Simulation summary

crystal; case; theory; remark; segregation energy from a substitutional site in bulk CuAl2 (negative if bound) [eV]
θ-CuAl₂ with Co substituted on Al sites at the (112)[11̄0] symmetric tilt grain boundary; substituting on the most open Al site, one solute atom per 0.83 nm²; r²SCAN; "not checked against measurements; a lower, rearranged form isn't counted"; -0.30